{"compound": "Ba3 C3 Ir1 N3", "space_group": "P6_3/m", "method": "r2SCAN with spin–orbit coupling", "remark": "The undoped crystal's own electrons and holes change the coefficient by 10 μV/K or more up to 10¹⁸ per cm³ at 600 K and up to 10¹⁹ at 900 K, and the second set's often at heavier doping and lower temperature too. Those values, of which some even have their sign reversed, hang on the gap, and on giving electrons and holes the same relaxation time. r2SCAN usually makes a gap too narrow. HSE06 gives these bands a gap of 1.15 eV", "intrinsic σ/τ at 600 K [×10¹⁸ per Ω m s]": 0.012, "intrinsic σ/τ at 900 K [×10¹⁸ per Ω m s]": 0.18}
{"compound": "Ag2 Si1 Te3", "space_group": "Cc", "method": "HSE06 with spin–orbit coupling", "intrinsic σ/τ at 600 K [×10¹⁸ per Ω m s]": 0.00030, "intrinsic σ/τ at 900 K [×10¹⁸ per Ω m s]": 0.012}